crystal & system & theory & remark & result \\
\hline
fluorinated m-HfO2(001) with 7.6 bridging F/nm² & C atom (bonded to 3 H and C) of intact adsorbed EtSH, 0.95 nm⁻² coverage & r2SCAN ΔSCF on r2SCAN+rVV10 geometries & not checked against measurements; one of several forms of this termination; the surface is metastable, as it has a lower form & core-level C 1s binding-energy shift (relative to C bonded to 3 H and C in gaseous EtSH) -0.18 eV; initial-state part of the C 1s shift (relative to C bonded to 3 H and C in gaseous EtSH) 0.80 eV; final-state (screening) part of the C 1s shift (relative to C bonded to 3 H and C in gaseous EtSH) -0.98 eV \\
α-cristobalite SiO2(101) with 4.9 single silanols per nm² & C atom (in C12H21O5Ti; bonded to 3 H and C; C-C 1.51 Å; one of 4 alike) of the adsorbed product of the step O-Ti(C5Me5)(OMe)2* + O3 → O-Ti(OMe)2(C5Me5O3)* (earlier: Ti(C5Me5)(OMe)3 binds at O-H and loses OMe as MeOH), coverage 0.61 per nm² & HSE06 ΔSCF on r2SCAN+rVV10 geometries & not checked against measurements; the product may have lower forms & core-level C 1s binding-energy shift (relative to C bonded to 3 H and C in gaseous Ti(C5Me5)(OMe)3) -0.09 eV \\
bare Si(111), with adatoms and rest atoms (2×2) & C atom (bonded to 3 H and C) of intact adsorbed acetic acid, 0.65 nm⁻² coverage & PBEsol ΔSCF on r2SCAN+rVV10 geometries & not checked against measurements; the real surface's full reconstruction is left out; at best metastable, as a reacted form is lower; a bond of the surface opens & core-level C 1s binding-energy shift (relative to C bonded to 3 H and C in gaseous AcOH) -1.93 eV \\
pristine tungsten (110) substrate & C atom (bonded to 2 H, O and C; one of 4 alike) of intact adsorbed Si(OEt)4, 0.88 nm⁻² coverage & r2SCAN ΔSCF on r2SCAN+rVV10 geometries & not checked against measurements; partly dissociated, with a bond stretched by over 18%; at best metastable, as a reacted form is lower & core-level C 1s binding-energy shift (relative to C bonded to 2 H, O and C in gaseous Si(OEt)4, after adding the adsorbate-free surface's work function) -0.53 eV; initial-state part of the C 1s shift (relative to C bonded to 2 H, O and C in gaseous Si(OEt)4, after adding the adsorbate-free surface's work function) 1.68 eV; final-state (screening) part of the C 1s shift (relative to C bonded to 2 H, O and C in gaseous Si(OEt)4, after adding the adsorbate-free surface's work function) -2.21 eV \\
pristine TiN (100) facet & C atom (in C2H6N; bonded to 3 H and N; one of 2 alike) of the adsorbed product of the step W(NtBu)2(NMe2)2 → W(NtBu)2(NMe2)* + NMe2*, 0.86 nm⁻² coverage & PBEsol ΔSCF on r2SCAN+rVV10 geometries & not checked against measurements; the product may have lower forms; the hole is probably overscreened in this small cell & core-level C 1s binding-energy shift (relative to C bonded to 3 H and N in gaseous W(NtBu)2(NMe2)2, after adding the adsorbate-free surface's work function) -2.18 eV \\
bare β-Si3N4 (0001) surface & C atom (in CF2; bonded to 2 F, and to N of the surface) of reacted CF4 (split into CF2 (on N) and 2 × F (on Si)), 0.67 nm⁻² coverage & HSE06 ΔSCF on r2SCAN+rVV10 geometries & not checked against measurements; the surface is metastable, as it has a lower form; other products may be lower; less sure, as electrons probably drifted into a level that the hole pulls down & core-level C 1s binding-energy shift (relative to C bonded to 4 F in gaseous CF4) -5.41 eV \\
bare β-Ga2O3 (010) surface & C atom (bonded to H and 2 C) of intact adsorbed hexafluoroacetylacetone (enol), 0.73 nm⁻² coverage & HSE06 ΔSCF on r2SCAN+rVV10 geometries & not checked against measurements; the surface is metastable, as it has a lower form; at best metastable, as a reacted form is lower; a bond of the surface opens & core-level C 1s binding-energy shift (relative to C bonded to H and 2 C in gaseous Hhfac) -0.91 eV \\
hydroxylated (-111) face of monoclinic-phase ZrO2 bearing 4.5 bridging OH groups per square nanometer & C atom (bonded to H, N and C) of intact adsorbed pyrrole, 0.75 nm⁻² coverage & PBEsol ΔSCF on r2SCAN+rVV10 geometries & not checked against measurements & core-level C 1s binding-energy shift (relative to C bonded to H, N and C in gaseous pyrrole) -0.82 eV \\
hydroxylated α-Al2O3(0001) (15.3 bridging OH/nm²) & C atom (bonded to H, 2 C and Mg; one of 3 alike) of intact adsorbed MgCp2, 0.73 nm⁻² coverage & r2SCAN ΔSCF on r2SCAN+rVV10 geometries & not checked against measurements; partly dissociated, with a bond stretched by over 18% & core-level C 1s binding-energy shift (relative to C bonded to H, 2 C and Mg in gaseous MgCp2) -3.18 eV; initial-state part of the C 1s shift (relative to C bonded to H, 2 C and Mg in gaseous MgCp2) -2.24 eV; final-state (screening) part of the C 1s shift (relative to C bonded to H, 2 C and Mg in gaseous MgCp2) -0.94 eV \\
pristine ruthenium (0001) substrate & C atom (bonded to 3 C) of intact adsorbed Pt(MeCp)Me3, 0.99 nm⁻² coverage & RPBE ΔSCF on r2SCAN+rVV10 geometries & not checked against measurements; partly dissociated, with a bond stretched by over 18%; at best metastable, as a reacted form is lower & core-level C 1s binding-energy shift (relative to C bonded to 3 C and Pt in gaseous Pt(MeCp)Me3, after adding the adsorbate-free surface's work function) -1.52 eV \\
zinc-blende ZnS(110) with one H2S per outermost Zn, two thirds intact and one third as SH + H & C atom (in C5H16NSi, which has no bond to the surface; bonded to 3 H and Si; one of 3 alike) of reacted SiMe3(NMe2) (turned into C5H16NSi (with H from the slab, with no bond to the surface)), 0.82 nm⁻² coverage & PBEsol ΔSCF on r2SCAN+rVV10 geometries & not checked against measurements; the surface is metastable, as it has a lower form; other products may be lower & core-level C 1s binding-energy shift (relative to C bonded to 3 H and Si in gaseous SiMe3(NMe2)) 0.71 eV \\
OH-terminated amorphous Ta2O5 (4.7 OH nm⁻²) & C atom (bonded to 2 C and N) of intact adsorbed aniline, 0.79 nm⁻² coverage & r2SCAN ΔSCF on r2SCAN+rVV10 geometries & not checked against measurements; one small patch, and a learned potential made the glass; the surface is metastable, as it has a lower form & core-level C 1s binding-energy shift (relative to C bonded to N and 2 C in gaseous aniline) -0.63 eV; initial-state part of the C 1s shift (relative to C bonded to N and 2 C in gaseous aniline) 0.54 eV; final-state (screening) part of the C 1s shift (relative to C bonded to N and 2 C in gaseous aniline) -1.17 eV \\